C2Cl4N3P (Cmcm), -0.5% biaxial strain in the (001) plane by mBJ -> hole mass (harmonic mean over directions) 2.277 m_e
SrCa2PbTe4 (P2/m) by PBEsol -> hole mass (harmonic mean over directions) 0.571 m_e, shear modulus (Hill average) 22.99 GPa, Young's modulus (Hill average) 57.91 GPa, Poisson's ratio (Hill average) 0.260, longitudinal speed of sound in a polycrystal 3.575 km/s
ordered Cd0.6Hg0.4S (Imm2, orthorhombic) by PBEsol (remark: doubtful: the gap is so narrow that the bands may be inverted) -> hole mass (harmonic mean over directions) 0.124 m_e
BrCa2CoO3 (P4/nmm, tetragonal) by r²SCAN -> hole mass (harmonic mean over directions) 4.916 m_e
ordered Mg0.6Cd0.4S (R3m, rhombohedral) by r2SCAN+rVV10 -> hole mass (harmonic mean over directions) 0.840 m_e
SiSe2 (silicon diselenide) (P2_1/c, monoclinic) by r²SCAN -> hole mass (harmonic mean over directions) 1.220 m_e
CdI3Na (R-3, rhombohedral), (0001) plane strained biaxially by +2%, remaining dimensions unchanged by PBEsol (remark: doubtful) -> hole mass (harmonic mean over directions) 1.086 m_e
HfO6Pb2Zr (P4/mmm, tetragonal) by rSCAN (remark: doubtful) -> hole mass (harmonic mean over directions) 1.641 m_e
CuAlS2 (P42/m) by r²SCAN -> hole mass (harmonic mean over directions) 1.154 m_e, shear modulus (Hill average) 8.06 GPa, Young's modulus (Hill average) 20.24 GPa, elastic constant C11 21.29 GPa, elastic constant C12 4.45 GPa [lab value: CuAlS2 (I-42d): hole mass = 1.1 m_e (single crystal, heavy holes, topmost valence band V1, from exciton translation mass 1.0-1.3, exciton reflectivity analysis)]
Al4As3Sb (P-4m2) by BEEF-vdW -> hole mass (harmonic mean over directions) 0.223 m_e
BeSe4Zn3 (P-43m, cubic), ε_[001] = +3%, uniaxial by r²SCAN -> hole mass (harmonic mean over directions) 0.354 m_e, energy relative to the unstrained cell 3.762 meV/atom, uniaxial stress, positive in tension 1.950 GPa
As2STe2 (P2/m, monoclinic) by r2SCAN+D4 -> hole mass (harmonic mean over directions) 0.339 m_e